First-principles data

formula & space group & case & functional & result \\
\hline
MoW$_2$S$_6$ & Cm & ultrathin sheet, 1 layer & HSE06@PBE & theoretical smallest direct gap 2.442 eV \\
Ga$_3$InS$_4$ & P3m1 & Cl replacing S (site 1 of 4), 6.25% Cl & PBE+D3(BJ) & theoretical maximum bandgap in the neighbourhood of the Fermi energy 0.795 eV; theoretical highest occupied to lowest unoccupied eigenvalue gap 0.000 eV \\